Computed values

In₄Cu₂Ag₂Pd₃Ni₅ (space group Cm, No. 8) by SevenNet-0 (machine-learned potential) → volume 15.1 Å³/atom
ZnGeAsP (space group I2₁2₁2₁, No. 24) by PET-MAD-S 1.6 (machine-learned potential) → volume 21.3 Å³/atom
AgW₄ (space group I4/mmm, No. 139) by EAM (force field) → volume 16.4 Å³/atom
PtCs₂F₆ (space group Fm3̄m, No. 225) by PET-MAD-S 1.6 (machine-learned potential) → volume 20.4 Å³/atom